Within HSE06 ΔSCF, a Si atom (bonded to 1 N at 1.78 Å and 3 C at 1.91 to 1.94 Å; bonded to the added N; 1.3 Å into the 4H-SiC from the interface at the C face (000-1) of 4H-SiC) at a C dangling bond (backed by three Si) with N in place of the C (charge 0; 0.9 Å into the 4H-SiC from the interface at the C face (000-1) of 4H-SiC) in a stack of SiO2 on the polar faces of 4H-SiC (remark: atoms' shifts narrowly missed their lab check; one small model of the interface; the frozen core made Si's shifts 12% too large in test molecules) is found to have a core-level Si 2p binding-energy shift (relative to the same atom without the defect) of 0.46 eV.
Within r²SCAN ΔSCF on HSE06 geometries, a Si atom (bonded to 1 O at 1.67 Å, 1 N at 1.71 Å and 2 Si at 2.34 Å; bonded to the added N; 1.2 Å into the Si from the interface) at a regular Si-Si bond with added NH (charge 0; 0.8 Å into the Si from the interface) in a stack of nitrided SiO₂ film on the Si(001) substrate (remark: atoms' shifts narrowly missed their lab check; one small model of the interface; the frozen core made Si's shifts 12% too large in test molecules) is found to have a core-level Si 2p binding-energy shift (relative to the mean line inside the Si without the defect) of 1.45 eV.
Within HSE06 ΔSCF, a Si atom (bonded to 2 O at 1.62 to 1.63 Å, 1 N at 1.72 Å and 1 Si at 2.43 Å; 1.2 Å from the defect's centre; 0.2 Å into the amorphous Si3N4 from the interface) at an O vacancy (charge 0; 0.3 Å into the amorphous Si3N4 from the interface) in a stack of SiO2 on Si3N4 (remark: atoms' shifts narrowly missed their lab check; one small model of the interface; the frozen core made Si's shifts 12% too large in test molecules) is found to have a core-level Si 2p binding-energy shift (relative to the mean line inside the amorphous Si3N4 without the defect) of 0.17 eV.